DFT results

Within r2SCAN meta-GGA, AgCu2RuF8 (P-1) is found to have a nearest neighbours (Cu–F) of 1.88 Å, a nearest neighbours (Ru–F) of 1.97 Å and a nearest neighbours (Ag–F) of 2.28 Å.